Calculated properties

DFT (r2SCAN) predicts that an In atom (neighbours O at 2.09, 2.17, 2.18, 2.20, 2.24 and 2.30 Å; nearest metal Ga at 3.13 Å) in amorphous In-Ga-Zn oxide (In:Ga:Zn = 4:1:1) (defect-free, quenched sample 5) (remark: not checked against measurements; a learned potential made the glass) has an initial-state indium 1s core-electron binding energy minus its mean value in the film without defects of 0.10 eV. DFT (r2SCAN) predicts that an In atom (bonded to 6 O; 3.92 Å from the defect) at an O vacancy holding one H (charge +1; as H on metal; the missing O was bonded to 2 In and 2 Zn; nearest metals Zn at 1.9 Å, In at 2.2 Å, In at 2.3 Å, Zn at 2.7 Å and In at 3.8 Å) in amorphous ternary oxide containing indium and zinc in a mole ratio of 5 to 1 (remark: not checked against measurements; a learned potential made the glass; without the cell's charged background, about 0.2 eV higher per unit of positive charge; with the core hole its sign may differ) has an initial-state indium 1s core-electron binding energy minus its mean value in the film without defects of 0.10 eV and an initial-state ΔBE(In 1s) vs. the same atom without the defect of 0.03 eV. DFT (r2SCAN) predicts that an In atom (bonded to 5 O; 3.42 Å from the defect) at an O vacancy holding two H (charge +2; as one H on metal and a hydroxyl; the missing O was bonded to 1 In and 2 Ga; nearest metals Ga at 1.9 Å, In at 2.1 Å, Ga at 2.5 Å, In at 3.1 Å and Ga at 3.5 Å) in amorphous In-Ga-Zn-O (In:Ga:Zn = 2:3:1) (remark: not checked against measurements; a learned potential made the glass; without the cell's charged background, about 0.2 eV higher per unit of positive charge; with the core hole its sign may differ) has an initial-state indium 1s core-electron binding energy minus its mean value in the film without defects of 0.38 eV and an initial-state ΔBE(In 1s) vs. the same atom without the defect of 0.20 eV. DFT (r2SCAN) predicts that an In atom (bonded to 5 O; to 6 O without the defect; 2.56 Å from the defect) at an O vacancy (charge 0; the missing O was bonded to 4 In; nearest metals In at 2.0 Å, In at 2.0 Å, In at 2.5 Å, In at 2.6 Å and In at 3.3 Å) in amorphous ternary oxide containing indium and zinc in a mole ratio of 2 to 1 (remark: not checked against measurements; a learned potential made the glass; it may ionize in a larger cell; includes a lasting rearrangement of the glass; with the core hole its sign may differ) has an initial-state indium 1s core-electron binding energy minus its mean value in the film without defects of -0.07 eV and an initial-state ΔBE(In 1s) vs. the same atom without the defect of 0.37 eV. DFT (r2SCAN) gives an In atom (neighbours O at 2.09, 2.12, 2.13, 2.20 and 2.23 Å; nearest metal Ga at 3.27 Å) in amorphous In-Ga-Zn oxide (In:Ga:Zn = 3:2:1) (defect-free, quenched sample 6) (remark: not checked against measurements; a learned potential made the glass) an initial-state indium 1s core-electron binding energy minus its mean value in the film without defects of 0.18 eV. DFT (r2SCAN) predicts that an In atom (bonded to 6 O; 3.74 Å from the defect) at an O vacancy (charge 0; the missing O was bonded to 3 In and 1 Ga; nearest metals In at 1.6 Å, In at 2.0 Å, Ga at 2.4 Å, In at 2.4 Å and In at 3.7 Å) in amorphous ternary oxide containing indium and gallium in a mole ratio of 1 to 1 (remark: not checked against measurements; a learned potential made the glass; with the core hole its sign may differ) has an initial-state indium 1s core-electron binding energy minus its mean value in the film without defects of 0.24 eV and an initial-state ΔBE(In 1s) vs. the same atom without the defect of 0.03 eV. DFT (r2SCAN) gives an In atom (bonded to 4 O; to 5 O without the defect; 4.00 Å from the defect) at interstitial H (charge -1; as a hydroxyl; nearest metals In at 2.6 Å, In at 2.6 Å, In at 2.9 Å, In at 3.2 Å and In at 3.5 Å) in amorphous ternary oxide containing indium and gallium in a mole ratio of 3 to 1 (remark: not checked against measurements; a learned potential made the glass; metals trap two of the electrons, and in HSE06 such forms are almost never as stable as charge +1; without the cell's charged background, about 0.2 eV higher per unit of positive charge; with the core hole its sign may differ) an initial-state indium 1s core-electron binding energy minus its mean value in the film without defects of 0.60 eV and an initial-state ΔBE(In 1s) vs. the same atom without the defect of 0.34 eV. DFT (r2SCAN) predicts that an In atom (bonded to 5 O; 2.63 Å from the defect) at an O vacancy holding two H (charge +2; as one H on metal and a hydroxyl; the missing O was bonded to 2 In and 1 Ga; nearest metals Ga at 1.9 Å, In at 2.2 Å, In at 2.2 Å, In at 3.4 Å and In at 3.7 Å) in amorphous ternary oxide containing indium and gallium in a mole ratio of 2 to 1 (remark: not checked against measurements; a learned potential made the glass; without the cell's charged background, about 0.2 eV higher per unit of positive charge; with the core hole its sign may differ) has an initial-state indium 1s core-electron binding energy minus its mean value in the film without defects of 0.29 eV and an initial-state ΔBE(In 1s) vs. the same atom without the defect of 0.24 eV.